Simulation summary

gas-phase reaction MgCp(iPr) → MgCp + iPr; PBE0-D3(BJ); length of the Mg-C bond to the dissociating ligand before dissociation: 2.104 angstrom; sum of Wiberg-Mayer bond orders to the leaving ligand: 0.57; relaxed force constant (1/compliance constant) of the scissile bond: 148 N/m; Bader fragment charge of the leaving ligand before dissociation: -0.74 e; non-ZPE-corrected dissociation energy to fragments in their unrelaxed geometries: 252 kJ/mol